| formula | system | theory | remark | Arrhenius Ea of the reaction from the adsorbed state at 250 °C [eV] | base-10 logarithm of the unimolecular rate constant from the adsorbed state in s⁻¹ at 250 °C | log10 of the reverse rate constant in s⁻¹ at 250 °C | lg of the reactive collision probability at the surface at 250 °C |
|---|---|---|---|---|---|---|---|
| amorphous SiO2 with 4.1 OH/nm² | reaction O-H* + AlMe3 → O-AlMe2* + CH4 (AlMe3 = trimethylaluminium) at a full inhibitor layer of (dimethylamino)trimethylsilane (bound by SiMe3(NMe2) + H* → SiC3H9* + C2H7N; 2.8 per nm²), surface cell area 1.45 nm², p = 10 Pa | transition-state theory on optB88-vdW//r2SCAN+rVV10 | not checked against measurements; one patch of a glass that a learned potential made; the slab has a lower form; with estimated vibrations | 1.11 | -2.4 | -11.9 | -12.8 |